Simulation summary

With PBEsol ΔSCF on r²SCAN+rVV10 geometries, we obtain for an N atom (bonded to 2 C and Sn, and to Si of the surface) of intact adsorbed Sn(NMe2)4 on α-cristobalite-type SiO₂(101) with a surface fluorine concentration of 4.9 × 10¹⁸ atoms m⁻² (coverage 0.61 per nm²) (remark: its lab check passed, but had no case like this) a core-level N 1s binding energy (from the vacuum level of the adsorbate-free surface, calibrated to one measured line) of 405.47 eV.
With PBEsol ΔSCF on r²SCAN+rVV10 geometries, we obtain for an N atom (in C6H19HfN3; bonded to 2 C and Hf) of reacted Hf(NMe2)4 (split into C6H19HfN3 (with H from the slab, on Hf and O) and C2H7N (with H from the slab, with no bond to the surface)) on hydroxylated monoclinic HfO2(-111), with 2.3 terminal OH, 2.3 bridging OH and 2.3 H2O per nm² (coverage 0.76 per nm²) (remark: its lab check passed, but had no case like this; other products may be lower) a core-level N 1s binding energy (from the vacuum level of the adsorbate-free surface, calibrated to one measured line) of 402.56 eV.
With r²SCAN ΔSCF on r²SCAN+rVV10 geometries, we obtain for a surface N atom (bonded to 2 Si, and to C of the adsorbate; level with the adsorbate-free surface's top heavy atom; one of 2 alike) beside intact adsorbed CO on clean β-Si₃N₄(101̄0) surface (coverage 0.76 per nm²) (remark: its lab check passed, but had no case like this; a bond of the surface opens) a core-level N 1s binding energy (from the vacuum level of the adsorbate-free surface, calibrated to one measured line) of 403.76 eV, a core-level N 1s binding-energy shift (relative to the substrate's own line) of 0.24 eV, an initial-state part of the N 1s shift (relative to the substrate's own line) of 0.02 eV and a final-state (screening) part of the N 1s shift (relative to the substrate's own line) of 0.22 eV.
Calculations on an N atom (bonded to H, and to 3 Mo of the surface) of intact adsorbed NH on bare Mo(110) slab (coverage 0.89 per nm²) with PBEsol ΔSCF on r²SCAN+rVV10 geometries yield a core-level N 1s binding energy (from the Fermi level, calibrated to one measured line) of 397.48 eV.